DFT results

CdSeO4 [Pmn21] was studied in LAK (remark: doubtful: it includes the strain energy of another functional's geometry), where its formation enthalpy equals -1.11 eV/atom. Measurements on CdSeO4 (phase not stated) find a formation enthalpy of -633 kJ/mol, or -1.093 eV/atom (single crystal, 298 K).

Ge incorporated on the P sublattice (Ge_{P}) (site 2 of 2) in In5P3As2 [C2/m] (1 in 9) was studied in DFT-PBEsol, where its unit-cell edge length a equals 6.748 angstrom, its lattice parameter b equals 3.912 angstrom, its c-axis lattice parameter equals 16.39 angstrom, its mean dopant–neighbour distance over the 6 closest atoms equals 2.846 angstrom and its change in cell volume per atom equals 0.876 %.

Within DFT-r2SCAN, Ti2MnFe [P4/mmm] (remark: doubtful) is found to have a single-crystal elastic constant C12 of -9.94 GPa, a single-crystal elastic constant C13 of -17.32 GPa, a single-crystal elastic constant C33 of 91.91 GPa, a single-crystal elastic constant C44 of 65.60 GPa, a maximum local spin moment of 1.744 μ_B and a ν_H of -0.071.

Within DFT-HSE06, BaSn2O3 [Pnna] is found to have a computed largest spacing between adjacent energy levels near the Fermi level of 1.502 eV and a computed HOMO-LUMO gap of 1.502 eV.

Within DFT-HSE06, a neutral Ga vacancy (site 1 of 2) in Ga2NAs [Pmc21] (32-atom cell, from the pure elements) (remark: doubtful: it includes the strain energy of another functional's geometry) is found to have a formation enthalpy of 2.88 eV.

Within DFT-r2SCAN, Al substituting for Sn in TiPt6Sn [P4/mmm] (1 in 4) is found to have a substitution energy E_sub of -1.45 eV.

Ba3NF3 [P2_1/m] was studied in PET-MAD-S 1.6 (machine-learned potential), where its formation enthalpy equals -2.92 eV/atom.

Within DFT-r2SCAN, HfZr3Si8 [Cm] is found to have an electronic density of states near the Fermi level (within about 0.4 eV) of 0.268 states/eV per atom, a Voigt–Reuss–Hill shear modulus of 99.35 GPa, a Young's modulus (Voigt–Reuss–Hill average) of 237.8 GPa, an energy of mixing ΔE_mix (reference states: HfSi2 and ZrSi2, both in space group Cmcm) of -0.021 meV per atom, a ν_H of 0.197 and a polycrystalline longitudinal sound velocity of 6.831 km s⁻¹.

Hf2Ge [I4/mcm] was studied in DFT-r2SCAN, where its unit-cell edge length a equals 6.596 angstrom and its c-axis lattice parameter equals 5.294 angstrom. Experimentally, it has a = 6.58, c = 5.37 Å (CuAl2 type).

Within HSEsol, a (100) slab of SrPd2Si2 [I4/mmm] (4.3 Å film) is found to have a computed band gap of 0.00 eV.

A two-dimensional crystal of OsO2Cl2 [I4/mmm] (1 layer) was studied in HISS (remark: doubtful), where its magnetization M equals 0.22 μB per atom.

Within DFT-PBEsol, TaWMo3 [I4mm] is found to have an electronic density of states near the Fermi level (within about 0.4 eV) of 0.444 states/eV per atom.

Within DFT-r2SCAN, a neutral In-on-Hf antisite (In_{Hf}) (next to 2 Hf, 2 In and 10 Zn) in Hf2Zn3In [Fmmm] (36-atom cell) is found to have an electronic density of states near the Fermi level (within about 0.4 eV) of 0.412 states/eV per atom.

In3Ga2Te5 [I4/mmm] was studied in HSE12, where its electronic density of states near the Fermi level (within about 0.2 eV) equals 0.357 states/eV per atom.

Within DFT-PBEsol, a neutral Cr vacancy (site 3 of 3) in CrHfCN [P3m1] (48-atom cell) is found to have an electronic density of states near the Fermi level (within about 0.4 eV) of 0.510 states/eV per atom, a spin polarisation of the electronic states near the Fermi level of 51.65 %, a net magnetic moment of the simulation cell (spin only) of 22.6 μ_B and a maximum local spin moment of 2.099 μ_B.

ScCoBN [P4/nmm] was studied in DFT-r2SCAN, where its electronic density of states near the Fermi level (within about 0.4 eV) equals 0.335 states/eV per atom.

LaGaSe2 [Pm] was studied in DFT-HSE06, where its unit-cell edge length a equals 4.212 angstrom, its lattice parameter b equals 4.261 angstrom, its c-axis lattice parameter equals 5.869 angstrom and its angle β between the conventional lattice vectors a and c equals 109.9 degrees.

Within DFT-r2SCAN, Au incorporated on the Cu sublattice (Au_{Cu}) (site 5 of 5) in PtCu5 [Cm] (1 in 30) is found to have a unit-cell edge length a of 9.601 angstrom, a lattice parameter b of 2.703 angstrom, a c-axis lattice parameter of 5.993 angstrom, a mean dopant–neighbour distance over the 12 closest atoms of 2.670 angstrom and a change in cell volume per atom of 1.438 %.

Sn incorporated on the Zr sublattice (Sn_{Zr}) in Zr2S [P6_3/mmc] (1 in 16) was studied in DFT-r2SCAN, where its unit-cell edge length a equals 3.434 angstrom, its c-axis lattice parameter equals 12.04 angstrom, its mean dopant–neighbour distance over the 3 closest atoms equals 2.920 angstrom and its change in cell volume per atom equals 0.280 %.

Within DFT-HSE06, the (101) surface of Sr5Ca [P4/mmm] (13.2 Å film) is found to have an electronic density of states near the Fermi level (within about 0.2 eV) of 0.975 states/eV per atom.

A neutral O interstitial (O_{i}) in Sc5AlN6 [Pmmm] (48-atom cell, from the pure elements) was studied in SevenNet-l3i5 (machine-learned potential), where its formation enthalpy equals 0.24 eV.

The (101) surface of Au2SiTe4 [I-42m] (15.6 Å film) was studied in vdW-DF3-opt2, where its electronic density of states near the Fermi level (within about 0.2 eV) equals 0.610 states/eV per atom.

Within r²SCAN+rVV10, a two-dimensional crystal of FeWO4Cl [P4/nmm] (2 layers) (remark: not the ground state; doubtful) is found to have a harmonic mean of the directional hole effective masses of 2.990 m_0.

A (100) slab of Mg2InBi [Pmmn] (8.0 Å film) was studied in r²SCAN+D4+SOC (remark: doubtful), where its electronic density of states near the Fermi level (within about 0.2 eV) equals 0.395 states/eV per atom.

A neutral vacancy on the O sublattice (V_{O}) (5-fold site) in Ba2CuZnO4 [P4/mmm] (32-atom cell) was studied in EV93, where its electronic density of states near the Fermi level (within about 0.4 eV) equals 0.111 states/eV per atom.

Within MGGAC, a two-dimensional crystal of ZrS2Br2 [P-1] (1 layer) is found to have a VBM depth below vacuum of 6.79 eV.

Li5Cu [Amm2] was studied in AM05 (remark: doubtful: it includes the strain energy of another functional's geometry), where its formation enthalpy equals 0.07 eV/atom.

A thin film exposing the (100) face of FeIr2Rh (about 8 Å thick ({110} on the underlying tetragonal axes), with Co for the outermost Fe) was studied in DFT-r2SCAN, where its computed band gap equals 0.00 eV.

Within DFT-PBEsol, BaMnFeAs2 [I-4m2] (remark: doubtful) is found to have a magnetization M of 0.24 μB per atom.

The (10-10) surface of rhombohedral Ni3Se2 [R32] (6.9 Å film) was studied in DFT (LDA), where its WF equals 5.02 eV.

Within DFT-r2SCAN, MgCd3HgSeTe4 [Cm] is found to have a formation enthalpy of -0.61 eV/atom.

NaRaIrH6 [F-43m] was studied in DFT-HSE06, where its computed largest spacing between adjacent energy levels near the Fermi level equals 4.524 eV and its computed HOMO-LUMO gap equals 4.524 eV.